Zr2Ti2Cr3N7 (R3m) by PET-OMat-S (machine-learned potential) -> G_H 143.9 GPa, Young's modulus E in the Hill approximation 355.2 GPa, C11 441.3 GPa, C12 141.0 GPa, C13 126.8 GPa, C33 348.8 GPa